Computed values

amorphous InGaZnO4 bearing 6.9 OH groups per square nanometer, O atom (bonded to C, and to Ga of the surface) of intact adsorbed acetic acid, coverage 0.86 per nm² by HSE06 ΔSCF on r2SCAN+rVV10 geometries (remark: not checked against measurements; one small patch, and a learned potential made the glass; the surface is metastable, as it has a lower form) => O 1s CLS vs. C-bonded O in gas-phase AcOH -0.95 eV